DFT results

Within r²SCAN molecular dynamics, a primary Si recoil in Si<sub>2</sub>N<sub>2</sub>O (sinoite structure, axes c < b < a, bonded to 3 N and 1 O, 200-atom cell at 0 K, recoil about 3° off [001] and 12° from pointing at a bonded neighbour, passing 0.2 Å from the Si atom 4.8 Å ahead, single trajectory at 22.6 eV) is found to have a potential energy over the perfect crystal's (at 37 fs) of 15.43 eV, a potential energy over the perfect crystal's (at 56.86 fs) of 15.84 eV, a potential energy over the perfect crystal's (at 84.09 fs) of 15.67 eV, a potential energy over the perfect crystal's (at 122.68 fs) of 13.79 eV and a potential energy over the perfect crystal's (at 185.84 fs) of 13.27 eV.

A primary B recoil in BN (hexagonal BN structure, atom with 3 N neighbours, 192 atoms at 0 K, lattice from r2SCAN+rVV10, recoil direction [-1 0.31 0.69 0.57] (47° from a bond), passing 0.8 Å from the N atom 4.0 Å along the path, one run with a 42.8 eV recoil) was studied in RPBE on r²SCAN geometries (remark: not checked against measurements), where its potential energy over the perfect crystal's (at the trajectory's highest frame) equals 32.57 eV.